According to GGA-PBE, hexagonal ErPdSn [P-62m] has a density of 10.04 g/cm³ and a states at Fermi level of 0.41 per eV per atom.
At the r²SCAN level, cubic AlCeRu2 [Fm-3m] shows a density of 9.16 g/cm³, a cohesive energy of 5.50 eV/atom and a states at Fermi level of 0.562 per eV per atom.